Q: What does optB88-vdW//r2SCAN+rVV10 give for the reaction [CH3O3S]* + Hf(NMe2)4 → NMe2* + [CH3O3S]Hf(NMe2)3* (Hf(NMe2)4 = tetrakis(dimethylamido)hafnium) at a full inhibitor layer of methanesulfonic acid (bound by MeSO3H + OH* → CH3SO3* + H2O; 4.2 per nm²), less one molecule per cell, on amorphous HfO$_2$ film surface with an areal OH density of 6.7/nm² (1.19 nm² supercell) (remark: not checked against measurements; in the adsorbed product the ligand only bridges to the surface; one patch of a glass that a learned potential made; the reference layer relaxed to a lower form)?
A: The reaction energy (from the separated reactants to the adsorbed products) is -0.78 eV.

Task: estimate the scalar-relativistic ωB97M-V result for a free pair of neutral sodium and strontium atoms (ΔE = E$_{pair}$ − ΣE_atom, lowest electronic state identified) (remark: not checked against measurements).
Answer: interaction energy (1.1 Å apart) 59.35 eV, interaction energy (1.2 Å apart) 42.44 eV, interaction energy (1.3 Å apart) 30.46 eV, interaction energy (1.4 Å apart) 21.80 eV, interaction energy (1.5 Å apart) 15.78 eV and interaction energy (1.6 Å apart) 11.62 eV

Task: estimate the ωB97M-V//r2SCAN+rVV10 result for the reaction O-H* + Ru(EtCp)(NC4H4) → O-Ru(EtCp)* + pyrrole (Ru(EtCp)(NC4H4) = (ethylcyclopentadienyl)(pyrrolyl)ruthenium) at a full inhibitor layer of bis(dimethylamino)dimethylsilane (bound by SiMe2(NMe2)2 + H* → SiC4H12N* + C2H7N; 2.1 per nm²) on amorphous SiO$_2$ film surface with an areal OH density of 4.1/nm² (1.45 nm² supercell) (remark: not checked against measurements; one patch of a glass that a learned potential made; the slab has a lower form).
Answer: reaction energy (from the separated reactants to the adsorbed products) 0.34 eV and reaction energy (from the separated reactants to the separated products) 1.28 eV

Q: What does HISS + transition-state theory with a kT/h prefactor give for vacant O site near the boundary between non-crystalline HfO$_2$ and non-crystalline In$_2$O$_3$ (6.5 Å into the amorphous In2O3 from interface 1, total charge +1, reaction: H in the O vacancy → the vacancy + H on a nearby anion) (remark: one path at one site in one model; not checked against measurements)?
A: The log10 of the zero-point-corrected forward rate per second (at 125 °C) is -13.8, the log10 of the zero-point-corrected forward rate per second (at 400 °C) is -2.6, the log10 of the zero-point-corrected reverse rate per second (at 125 °C) is -1.3 and the log10 of the zero-point-corrected reverse rate per second (at 400 °C) is 4.7.

Q: What does r2SCAN ΔSCF give for an In atom (neighbours O at 2.07, 2.15, 2.15, 2.27, 2.29 and 2.31 Å; nearest metal Zn at 3.17 Å) in amorphous In-Ga-Zn oxide (In:Ga:Zn = 2:2:1) (defect-free, quenched sample 5) (remark: not checked against measurements; a learned potential made the glass)?
A: The core-level In 3d binding-energy shift (relative to its element's mean in the defect-free film) is -0.24 eV.

Task: estimate the transition-state theory on r2SCAN-D4//PBE0-D3(BJ) result for the gas-phase reaction Mo(Me-amd)3 + NH3 → Mo(NH2)(Me-amd)2 + HMe-amd (Me-amd: N,N'-dimethylacetamidinato) (remark: not checked against measurements; the saddle lies below the separated products; a ground state's spin is unsure; the reactants first form a complex; the barrier from the reactants' complex may be much higher).
Answer: log10 of the rate per molecule in s⁻¹ under 100 Pa of the co-reactant (200 °C) -2.1, log10 of the rate per molecule in s⁻¹ under 100 Pa of the co-reactant (300 °C) -0.1 and log10 of the rate per molecule in s⁻¹ under 100 Pa of the co-reactant (400 °C) 1.4

Q: What does r2SCAN+rVV10 give for the reaction Ru(EtCp)2 → C14H17Ru* + H* (by C-H scission, and then H2O leaves to the gas; Ru(EtCp)2 = bis(ethylcyclopentadienyl)ruthenium) at a full inhibitor layer of bis(dimethylamino)dimethylsilane (bound by SiMe2(NMe2)2 + H* → SiC4H12N* + C2H7N; 1.4 per nm²), less one molecule per cell, on Cu native-oxide surrogate, Cu$_2$O(100) with 5.6 bridging OH per square nanometer (1.43 nm² supercell)?
A: The reacting H-O distance at the transition state is 1.34 Å, the reacting C-Cu distance at the transition state is 1.96 Å, the reacting C-H distance at the transition state is 1.36 Å and the reacting O-Cu distance at the transition state is 2.67 Å.

Task: estimate the harmonic transition-state theory on optB88-vdW//rev-vdW-DF2 result for the reaction Zn(hfac)* → Zn* + hfac* on Ru(0001) (hfac: hexafluoroacetylacetonate) (remark: the same calculation in rev-vdW-DF2 missed its lab check on barriers; the saddle has no imaginary mode on a rigid slab; an earlier saddle may be higher).
Answer: log10 of the forward rate constant in s⁻¹ (200 °C) 11.8, log10 of the forward rate constant in s⁻¹ (300 °C) 12.0, log10 of the forward rate constant in s⁻¹ (400 °C) 12.1 and log10 of the backward rate constant in s⁻¹ (300 °C, per site at unit coverages) 10.9

Q: What does DFT (r2SCAN) give for molecular O$_2$ at an interstitial site in a-Ga$_2$O$_3$ (site beside a cavity, triplet O$_2$ when q = 0, no metal–O bond at either end) (remark: a learned potential made the glass; not checked against measurements, and a related check on crystals missed; one site in one model)?
A: The effective correlation energy U is -0.62 eV.

Q: What does hybrid DFT (HSE06) give for V$_{Zn}$-mediated Na$_{Zn}$ diffusion in wurtzite ZnO (path: the lowest for long-range travel within one plane, charge -3) (remark: the pair may not be bound; not checked against measurements)?
A: The migration barrier is 1.29 eV.

Task: estimate the HSE06-D3(BJ)//r2SCAN+rVV10 result for the etch step *Al + *NH2 + HI(g) → *Al-I + NH3(g) (HI turning NH2 into NH3) on AlN(0001), with NH2 on three in four of the top Al atoms and NH3 on the rest (1.00 nm² cell) (remark: not checked against measurements; the polar slab has an unscreened field).
Answer: reaction energy (from the separated reactants to the separated products, at the best site found) -0.63 eV and reaction energy (from the separated reactants to the adsorbed products, before desorption) -0.57 eV

Q: What does DFT-PBEsol give for the band of the Si-H stretch of SiH3 bonded to Ge (one mode per cell) at the reacting site before the step SiH3* → SiH* + H2(g) (at two bonded surface atoms (Ge-SiH3 and Ge-H)) on otherwise H-covered Si(110) (1.3 nm² cell) (remark: not checked against measurements; rough, from few k-points)?
A: The infrared intensity (per cell, summed over both in-plane directions) is 170 km/mol.

Task: estimate the hybrid DFT (HSE06) result for substitutional C on the B site (C$_{B}$) in hexagonal BN (remark: this method missed its lab check).
Answer: highest stable charge 1 e and lowest stable charge -1 e

Task: estimate the CCSD(T)//PBE0-D3(BJ) result for the gas-phase reaction GeMe3(NEt2) → GeMe3(NHEt) + C2H4 (remark: not checked against measurements).
Answer: activation enthalpy at 298 K (one step) 258.2 kJ/mol

Q: What does optB88-vdW//rev-vdW-DF2 give for the reaction TiI4* + Al* → TiI3* + AlI* on Al-terminated γ-TiAl(110) (remark: the same calculation in rev-vdW-DF2 missed its lab check; an adsorbed state has a lower form, perhaps behind a barrier; DFT didn't follow the whole path)?
A: The activation barrier from the separately adsorbed reactants is 0.11 eV.

Task: estimate the DFT (r2SCAN) result for tetragonal (P42/nmc) ZrO2 with Mn on 6.25% of the cation sites and compensating vacancies on 3.12% of the O sites (stress-free, one quasi-random Zr30Mn2O62 cell) (remark: not checked against measurements).
Answer: shortest edge of the pseudocubic cell 5.097 Å, middle edge of the pseudocubic cell 5.099 Å and longest edge of the pseudocubic cell 5.193 Å

Task: estimate the DFT-PBEsol result for Zn substituting for Ti at the (011) twin boundary in C54 TiSi2 (0.88 solute atoms per nm², with a the shortest axis and c the longest) (remark: not checked against measurements).
Answer: segregation energy from the same sort of site in bulk TiSi2 (negative if bound) (most stable site) -0.60 eV

Task: estimate the DD-RSH-CAM result for substitutional Ti on the Zn site (Ti$_{Zn}$) in cubic ZnTe.
Answer: distance from the Ti atom to its nearest neighbour, Te (charge +1) 2.68 Å, displacement of the Ti atom from the lattice site (charge +1) 0.10 Å, distance from the Ti atom to its nearest neighbour, Te (charge 0) 2.72 Å and displacement of the Ti atom from the lattice site (charge 0) 0.05 Å

Q: What does DFT (r2SCAN) give for Cl substituting for Si at the coincidence interface of B20 CoSi(001) with N-terminated TiN(111) (one solute atom per 1.15 nm², matched at 6:15 surface cells, rotated by 0°, TiN strained by 1.5% and -2.4%) (remark: this method missed its lab check; an idealized interface, with no sites tried inside the TiN; the host has moments that may be an artifact; the interface was relaxed in a higher electronic state)?
A: The Rice-Wang change in the work of separation per solute atom (negative if embrittling) (solute on the CoSi fracture surface) is -2.83 eV and the change in the work of separation per area (solute on the CoSi fracture surface) is -0.39 J/m².

Q: What does ωB97X-D3(BJ) give for the gas-phase ligand-exchange reaction PtF$_6$ + BH$_3$ → PtHF$_5$ + BH$_2$F (remark: a species has a lower, rearranged form)?
A: The reaction entropy at 298 K and 1 bar is 54.6 J/(mol K) and the zero-point contribution to the reaction enthalpy is 2.7 kJ/mol.

Q: What does DFT (r2SCAN) give for Co solute at the Σ5(210)[001] STGB in fcc Ir (substituted for the most compressed Ir atom, one solute atom per 0.83 nm² of grain boundary) (remark: this method missed its lab check)?
A: The segregation energy from a substitutional site in bulk Ir (negative if bound) is -0.11 eV.

Q: What does DD-PBE0 give for O interstitial in amorphous InGaZnO$_4$ (averaged over sites, E$_F$ = CBM, ½O$_2$ reference) (remark: a learned potential made the glass; not checked against measurements, and a related check on crystals missed)?
A: The formation energy (charge 0) is 0.95 eV and the formation energy (charge -2) is -1.86 eV.

Task: estimate the r2SCAN+rVV10//rev-vdW-DF2 result for the reaction MoCl$_4$* + SiI$_3$* → MoCl$_3$* + SiClI$_3$* on the Si-terminated Mo$_3$Si(110) surface (remark: this method puts whole depositions too far uphill).
Answer: reaction energy (each species adsorbed separately) -0.26 eV

Task: estimate the harmonic transition-state theory on RPBE//rev-vdW-DF2 result for the surface step MoOF$_4$* + Al* → MoOF$_3$* + AlF* on the (110) face of molybdenum.
Answer: log10 of the forward rate constant in s⁻¹ (200 °C, per site at unit coverages) 10.2, log10 of the forward rate constant in s⁻¹ (300 °C, per site at unit coverages) 10.7, log10 of the forward rate constant in s⁻¹ (400 °C, per site at unit coverages) 11.0 and log10 of the backward rate constant in s⁻¹ (300 °C, per site at unit coverages) -5.8

Task: estimate the ωB97M-V/SMD//B3LYP-D4 result for aqueous-phase Si-N cleavage by HF + H$_3$PO$_4$ in SiF$_3$-NHSiH$_3$ (SiN cluster model) (3 more waters included explicitly, 1 mol dm⁻³ etchant with its components already associated, proceeds associatively) (remark: this method missed its lab check; the change with temperature is unreliable; rough, as its top isn't a saddle; ωB97M-V's Si-N barriers are far below those from measured etch rates).
Answer: Gibbs energy barrier at 80 °C (largest rise from the reactants or any minimum reached first, even off the path) 53.1 kJ/mol, log10 of the Eyring rate per bond in s⁻¹ (80 °C, 1 mol/L of preassociated etchant) 5.0, Gibbs energy barrier at 160 °C (largest rise from the reactants or any minimum reached first, even off the path) 59.4 kJ/mol and log10 of the Eyring rate per bond in s⁻¹ (160 °C, 1 mol/L of preassociated etchant) 5.8

Task: estimate the a collision-limit estimate on PBE0-D3(BJ) result for the gas-phase reaction SnMe2F2 → SnMe2F + F (remark: not checked against measurements).
Answer: log10 of an upper bound on the high-pressure rate constant in s⁻¹ (200 °C) -36.9, log10 of an upper bound on the high-pressure rate constant in s⁻¹ (300 °C) -27.4 and log10 of an upper bound on the high-pressure rate constant in s⁻¹ (400 °C) -20.7

Q: What does RPBE give for the Σ27 (552)[1-10] symmetric tilt grain boundary in fcc Al (remark: not checked against measurements)?
A: The work of separation is 1.27 J/m².

Q: What does LAK on r2SCAN geometries give for an In atom (bonded to 4 O at 1.97 to 2.14 Å) in amorphous In-Ga-Zn oxide (In:Ga:Zn = 4:2:3) (defect-free, quenched sample 5) (remark: such values missed their lab check, which had only other elements; a learned potential made the glass)?
A: The quadrupole coupling C_Q of ¹¹⁵In is -348 MHz.

Q: What does r2SCAN+rVV10 with PBEsol's Born charges and ε∞ give for anatase TiO$_2$ co-doped with 1 Dy on Ti and 1 F on O sites per 8 formula units (Cm symmetry, lowest in energy of the configurations tested, zero-stress cell, axes as in ideal anatase (a ≤ b), single domain at constant strain and 0 K) (remark: this method missed its lab check; the anatase cell is probably only metastable; the cell is polar, so this may be a frozen ferroelectric's response)?
A: The permittivity between fields of ±1 MV/cm (along b) is 113, the polarization induced by 1 MV/cm (along b) is 9.92 μC/cm² and the energy density stored at 1 MV/cm (along b) is 4.03 J/cm³.

Q: What does rev-vdW-DF2 give for atomic Ni adsorbed on Ni(111)?
A: The shortest bond from adsorbate Ni to surface Ni is 2.29 Å.

Task: estimate the r2SCAN with half a core hole result for an O atom (neighbours Ga at 1.83 Å (which has 4 O), In at 2.15 Å (6 O), In at 2.17 Å (6 O)) in amorphous ternary oxide containing indium and gallium in a mole ratio of 1 to 1 (non-defective cell, melt-quench realization 3, spectrum broadened by 1 eV, photon energies calibrated using the experimental ZnO peak) (remark: not checked against measurements; a learned potential made the glass).
Answer: peak cross-section of the O K-edge absorption (1st of 2 peaks) 1.15 Mb and peak cross-section of the O K-edge absorption (2nd of 2 peaks) 0.67 Mb

Q: What does HSE06 on r2SCAN geometries give for interstitial H (charge 0; as H on metal; nearest metals Zn at 1.8 Å, In at 2.4 Å, Ga at 2.7 Å, In at 3.0 Å and Ga at 3.1 Å) in In-Ga-Zn oxide (amorphous, 10:1:1 metal atomic ratio) (remark: not checked against measurements; a learned potential made the glass; this form is never the stable one in HSE06)?
A: The standard deviation of the whole ESR pattern from In, Ga and H hyperfine splittings is 23.1 mT, the standard deviation of the whole ESR pattern from In, Ga and H hyperfine splittings (without the nucleus that adds most) is 12.9 mT and the participation ratio of the spin (as a share of a cell of about 180 atoms) is 0.024.